First-principles data

| crystal | space group | case | functional | result |
|---|---|---|---|---|
| SrPbTi₂O₆ | No. 123 | - | DFT-PBE | computed smallest direct gap 1.990 eV |
| TiSnS4 | Imma | -0.5% uniaxial strain along [001] | DFT (LDA) | computed band gap 0.0 eV |
| NiPtTe₂ | No. 164 | - | DFT-PBEsol | density of states within about 0.2 eV of the Fermi level 0.647 states/eV per atom; mean Fermi velocity 5.108 10⁵ m/s |
| ordered W₀.₅Mo₀.₅S₀.₅Te₁.₅ | No. 156 | uniaxial strain ε = +2% along [11-20] | mBJ | hole mass (harmonic mean over directions) 0.974 m_e |